formula, symmetry, system, functional, remark, result, experiment
Hf₂GaSb₃, P-4m2, (111) face, DFT-r2SCAN, -, surface energy per unit area 1.0 J/m^2, -
Hf4CN3, R-3m, -, r²SCAN-L, -, mass per unit volume 13.37 g/cm^3; electronic density of states at the Fermi level N(E_F) 0.28 per eV per atom, -
Nb₃Ge₂, P6₃/mcm, (0001) face, the study of adsorption in HSE06+D4 (starting from r²SCAN's structures), -, HSE06+D4 adsorption energy of hydrogen -1.21 eV; HSE06+D4 adsorption energy of nitrogen -2.26 eV; ΔE_H* − ΔE_N* at the HSE06-D4 level 1.05 eV, -
K₂CoO₂, P2₁/c, -, r²SCAN+U, -, G 14 GPa; Young's modulus (Y) 36 GPa, -
NaCu₇P₁₆, P1, -, DFT-r2SCAN, -, electronic contribution to the dielectric constant from r2SCAN 13.68, -
Al₂Te₂Se, Imm2, -, DFT-r2SCAN, -, magnetization M 0.0 μB/atom, -
PbZrO₄, I4₁/a, (112) face, DFT-r2SCAN, -, surface energy per unit area 1.1 J/m^2, -
Zr₅Ga₂C₃, R-3m, Be at an interstitial site (Beᵢ), DFT-r2SCAN, -, single-atom beryllium binding energy in the host 0.68 eV; V(host + one Be atom) − V(host) 0.7 Å^3; total magnetic moment of the cell with one extra Be atom relative to the pristine cell 0.00 μ_B, -
Sr₂CoTaO₆, Fm-3m, -, r²SCAN+U, -, mass per unit volume 7.23 g/cm^3, -
pyrochroite manganous hydroxide, -, -, DFT-r2SCAN, -, largest atomic magnetic moment 4.26 μ_B; magnetization 0.00 T; magnetic energy difference ΔE = E_other − E_FM (lowest-energy other order) -9 meV per magnetic atom, "ordered moment = 4.9 μB (trigonal, for Mn, 4.2 K)"
WRh₂Zn, P4/mmm, (102) face, the study of adsorption in HSE06 (starting from r²SCAN's structures), -, energy of hydrogen adsorption with the Heyd–Scuseria–Ernzerhof (HSE06) functional -0.95 eV; CO adsorption energy (HSE06) -2.082 eV; HSE06 adsorption energy difference E_ads(H) − E_ads(CO) 1.14 eV, -
La₂Co₂Te, P6₃/mmc, "double counting: fixed, kelvin: 600", r²SCAN+DMFT at 600 K with a fixed double counting, -, "smaller of the magnetic-ion shares of the valence and conduction band edge states in DMFT, taken as 0 when no gap exists or a wide band sets it 0.00 %", -
RuSi₂, Cmce, (211) face, r²SCAN+rVV10, -, surface energy per unit area 2.2 J/m^2, -
LaB₂O₄Cl, P-1, -, DFT-r2SCAN, -, K_0 79 GPa, -
Sr₂PdO₃, Immm, -, DFT-HSE06, -, theoretical E_g^dir 2.31 eV, -
Ag16In15NbTe24Se8, P1, -, DFT-HSE06, -, theoretical bandgap energy 0.7 eV, -
Zr₆N₅, C2/m, -, DFT-PBEsol, -, K_0 230 GPa, -
Mg2CdSe3, Cc, interstitial Ga, "r²SCAN+rVV10, against HSE06's band edges", -, depth of the defect's deepest level from the nearer band edge 0.97 eV, -
NaLa₁₂Ag₃Ge₄S₂₈, P3, -, r²SCANh, -, formation energy per atom -1.8 eV/atom, -
UCoGe, Pnma, (211) face, DFT-r2SCAN, -, surface energy per unit area 1.4 J/m^2, -
Si₂Te, Cmcm, -, r²SCAN+U+rVV10, -, formation energy per atom 0.0 eV/atom, -
La₂Pd₂O₇, Fd-3m, -, "r²SCAN (on a learned potential's structures, which DFT didn't relax again where its forces were small, with any size correction from that potential's own relaxations)", here with no correction for the supercell's size, diffusion barrier of interstitial copper along the most favourable path 1.569 eV, -
Sc₃MoN₄, P2/c, -, DFT-HSE06, -, theoretical bandgap energy 1.3 eV, -
LaGeS₃, P2₁/c, -, DFT-r2SCAN, -, K_0 48 GPa, -